Q: What does r2SCAN meta-GGA give for Ba2MgGa3 (Cm)?
A: The volume per atom is 27.7 Å³ per atom.

Task: estimate the r2SCAN meta-GGA result for Sc5Sn3 (P6_3/mcm, No. 193).
Answer: square root of the Fermi-surface average of v_F² 1.94 10⁵ m/s

Q: What does HSE06 hybrid DFT give for NaZnSb (Pnma, No. 62)?
A: The calculated energy band gap is 0.89 eV.

Q: What does r2SCAN meta-GGA give for Os2O3Cl2 (Pmmm, No. 47)?
A: The net spin moment is 0.00 Bohr magnetons per atom.

Q: What does r2SCAN+rVV10 give for CaCuSbF (P4/nmm, No. 129)?
A: The net spin moment is 0.00 Bohr magnetons per atom.

Q: What does r2SCAN+rVV10 give for chalcopyrite LiGaTe2 (I-42d, No. 122)?
A: The crystal density is 4.67 g/cm^3, the E_hull (compound itself excluded from the hull) is -20 meV/atom and the E_coh is 3.13 eV atom⁻¹.

Task: estimate the r2SCAN+rVV10 result for RuBi4I2 (I4/m, No. 87).
Answer: crystal density 8.25 g/cm^3, E_hull (compound itself excluded from the hull) -23 meV/atom and E_coh 3.05 eV atom⁻¹

Task: estimate the r2SCAN meta-GGA result for HfO2 (Pbcn, No. 60).
Answer: net spin moment 0.00 Bohr magnetons per atom

Q: What does r2SCAN meta-GGA give for Zr4PtCd (P4/mmm, No. 123)?
A: The net spin moment is 0.00 Bohr magnetons per atom.

Task: estimate the r2SCAN, of the electrons alone, at long wavelengths result for Pb(N3)Br (Pnma).
Answer: birefringence 0.361 and refractive index n 2.280

Q: What does HSE06 hybrid DFT give for SrCaPb (Pnma, No. 62)?
A: The crystal density is 5.25 g/cm^3 and the E_hull (compound itself excluded from the hull) is 87 meV/atom.

Q: What does r2SCAN meta-GGA give for CsBrF (I4/mmm, No. 139)?
A: The static relative permittivity is 9.6.